First-principles data

Q: What does LAK ΔSCF on r2SCAN geometries give for a Zn atom (neighbours O at 1.92, 1.94, 1.98 and 2.05 Å; nearest metal Zn at 2.96 Å; 3.49 Å from the defect) at interstitial H (charge +1; as a hydroxyl; nearest metals Zn at 2.5 Å, In at 2.6 Å, Zn at 2.6 Å, Zn at 2.6 Å and In at 3.0 Å) in a-In-Zn-O (cation ratio In:Zn = 1:2) (remark: not checked against measurements; a learned potential made the glass; includes a lasting rearrangement of the glass; without the cell's charged background, about 0.2 eV higher per unit of positive charge)?
A: The Zn 2p BE shift vs. mean Zn BE of the defect-free film is -0.24 eV.

Q: What does r2SCAN ΔSCF give for a Zn atom (neighbours O at 1.94, 1.97 and 2.05 Å; H at 1.62 Å; nearest metal Ga at 3.10 Å; 1.62 Å from the defect) at an O vacancy with one H 3.6 Å away (charge -1; as H on metal; the missing O was bonded to 4 Zn; the metals nearest to the vacant site are Zn at 1.6 Å, In at 1.6 Å, Zn at 1.9 Å, Zn at 3.3 Å and Zn at 3.5 Å) in amorphous In-Ga-Zn oxide (In:Ga:Zn = 1:3:6) (remark: not checked against measurements; a learned potential made the glass; metals trap two of the electrons, and in HSE06 such forms are almost never as stable as charge +1; without the cell's charged background, about 0.2 eV higher per unit of positive charge)?
A: The Zn 2p BE shift vs. mean Zn BE of the defect-free film is -0.12 eV.

Task: estimate the PBEsol ΔSCF on r2SCAN geometries result for C on N's site next to Zn on Al's site in wurtzite AlN (space group P63mc) (charge 0, atom: Zn with 3 N at 1.96 Å and 1 C at 2.24 Å, part of the defect) (remark: such values missed their lab check, which had only other elements; the ground state's spin is unsure; less sure, as charge may have moved towards the hole).
Answer: Zn 2p XPS chemical shift vs. Zn on the Al site (q = -1) 1.20 eV

Q: What does r2SCAN ΔSCF give for a vacancy of S next to a vacancy of Zn in zinc-blende ZnS (space group F-43m) (charge -2, atom: Zn with 4 S at 2.26 to 2.38 Å, 3.7 Å from the defect) (remark: such values missed their lab check, which had only other elements)?
A: The Zn 2p BE shift vs. pristine crystal is -0.92 eV, the initial-state term of ΔEB(Zn 2p) (defective minus perfect crystal) is -0.91 eV and the core-hole screening component of the zinc 2p XPS chemical shift vs. the defect-free crystal is -0.01 eV.

Q: What does HSE06 ΔSCF on r2SCAN geometries give for a Zn atom (with a share of the trapped electrons; neighbours O at 1.90 and 2.01 Å; nearest metal In at 2.55 Å; 1.17 Å from the defect) at an O vacancy (charge 0; the missing O was bonded to 1 In and 2 Zn; nearest metals Zn at 1.2 Å, In at 1.8 Å, Zn at 2.5 Å, Zn at 3.3 Å and Zn at 3.3 Å) in amorphous In-Ga-Zn oxide (In:Ga:Zn = 2:1:3) (remark: not checked against measurements; a learned potential made the glass)?
A: The Zn 2p BE shift vs. mean Zn BE of the defect-free film is 0.60 eV.

Q: What does HSE06 ΔSCF on r2SCAN geometries give for a Zn atom (neighbours O at 1.93, 1.94 and 1.96 Å; H at 1.70 Å; nearest metal In at 2.96 Å; 1.7 Å from the defect) at interstitial H (charge -1; as H on metal; nearest metals Zn at 1.7 Å, In at 1.9 Å, Zn at 2.5 Å, Ga at 2.9 Å and In at 3.2 Å) in a-In–Ga–Zn–O with cation ratio In:Ga:Zn = 5:1:3 (remark: not checked against measurements; a learned potential made the glass; usually not the lowest form at this charge; without the cell's charged background, about 0.2 eV higher per unit of positive charge)?
A: The Zn 2p BE shift vs. mean Zn BE of the defect-free film is 0.17 eV.

Q: What does r2SCAN ΔSCF give for a Zn atom (with a share of the trapped electrons; neighbours O at 1.96, 2.00 and 2.05 Å; nearest metal Ga at 2.49 Å; 1.58 Å from the defect) at an O vacancy (charge 0; the missing O was bonded to 2 Ga and 1 Zn; nearest metals Ga at 1.5 Å, Ga at 1.6 Å, Zn at 1.6 Å, Zn at 3.7 Å and Ga at 3.8 Å) in a-Ga-Zn-O (cation ratio Ga:Zn = 2:1) (remark: not checked against measurements; a learned potential made the glass)?
A: The Zn 2p BE shift vs. mean Zn BE of the defect-free film is 0.37 eV.

Q: What does HSE06 ΔSCF on r2SCAN geometries give for a Zn atom (neighbours O at 1.94, 1.96, 1.96 and 1.96 Å; nearest metal Ga at 3.11 Å; 3.59 Å from the defect) at an O vacancy (charge +2; the missing O was bonded to 2 Ga and 1 Zn; nearest metals Ga at 2.0 Å, Ga at 2.1 Å, Zn at 2.1 Å, Ga at 2.2 Å and Ga at 3.2 Å) in a-Ga-Zn-O (cation ratio Ga:Zn = 1:1) (remark: not checked against measurements; a learned potential made the glass; includes a lasting rearrangement of the glass; without the cell's charged background, about 0.2 eV higher per unit of positive charge)?
A: The Zn 2p BE shift vs. mean Zn BE of the defect-free film is -0.62 eV.

Q: What does HSE06 ΔSCF on r2SCAN geometries give for a Zn atom (neighbours O at 1.79, 1.82 and 2.11 Å; nearest metal Zn at 3.02 Å; 2.32 Å from the defect) at an O vacancy (charge +2; the missing O was bonded to 5 Zn; nearest metals Zn at 2.3 Å, Zn at 2.3 Å, Zn at 2.4 Å, Zn at 2.6 Å and Zn at 2.7 Å) in a-Ga-Zn-O (cation ratio Ga:Zn = 1:5) (remark: not checked against measurements; a learned potential made the glass; includes a lasting rearrangement of the glass; without the cell's charged background, about 0.2 eV higher per unit of positive charge)?
A: The Zn 2p BE shift vs. mean Zn BE of the defect-free film is 1.01 eV.

Task: estimate the LAK ΔSCF on r2SCAN geometries result for a Zn atom (neighbours O at 1.99, 2.01 and 2.03 Å; H at 1.66 Å; nearest metal Zn at 2.77 Å; 1.66 Å from the defect) at an O vacancy with one H 4.1 Å away (charge -1; as H on metal; the missing O was bonded to 2 In and 2 Zn; the metals nearest to the vacant site are Zn at 1.6 Å, In at 1.8 Å, In at 2.5 Å, In at 3.1 Å and Zn at 3.3 Å) in a-In-Zn-O (cation ratio In:Zn = 1:1) (remark: not checked against measurements; a learned potential made the glass; metals trap two of the electrons, and in HSE06 such forms are almost never as stable as charge +1; without the cell's charged background, about 0.2 eV higher per unit of positive charge).
Answer: Zn 2p BE shift vs. mean Zn BE of the defect-free film 0.34 eV

Q: What does HSE06 ΔSCF on r2SCAN geometries give for a Zn atom (with a share of the trapped electrons; neighbours O at 2.02, 2.06 and 2.10 Å; nearest metal Ga at 2.44 Å; 3.83 Å from the defect) at interstitial H (charge -1; as a hydroxyl; nearest metals Ga at 2.3 Å, Ga at 2.5 Å, Ga at 2.5 Å, Zn at 3.0 Å and Zn at 3.5 Å) in a-Ga-Zn-O (cation ratio Ga:Zn = 1:2) (remark: not checked against measurements; a learned potential made the glass; metals trap two of the electrons, and in HSE06 such forms are almost never as stable as charge +1; without the cell's charged background, about 0.2 eV higher per unit of positive charge)?
A: The Zn 2p BE shift vs. mean Zn BE of the defect-free film is -0.43 eV.

Task: estimate the HSE06 ΔSCF on r2SCAN geometries result for a Zn atom (with a share of the trapped electrons; neighbours O at 1.96 and 1.98 Å; H at 2.00 Å; nearest metal Ga at 2.47 Å; 1.53 Å from the defect) at an O vacancy holding one H (charge -1; as H on metal; the missing O was bonded to 1 In, 1 Ga and 1 Zn; nearest metals Zn at 1.5 Å, Ga at 1.8 Å, In at 2.0 Å, Ga at 2.7 Å and Zn at 3.5 Å) in a-In–Ga–Zn–O with cation ratio In:Ga:Zn = 2:1:1 (remark: not checked against measurements; a learned potential made the glass; the structure isn't a minimum in HSE06; it may ionize in a larger cell; metals trap two of the electrons, and in HSE06 such forms are almost never as stable as charge +1; without the cell's charged background, about 0.2 eV higher per unit of positive charge).
Answer: Zn 2p BE shift vs. mean Zn BE of the defect-free film 0.32 eV